PBE run on PbCuOF (P4/nmm) finished: formation energy = -0.99 eV per atom
PBEsol run on GeHfSiO₆ (P1) finished: formation energy = -2.64 eV per atom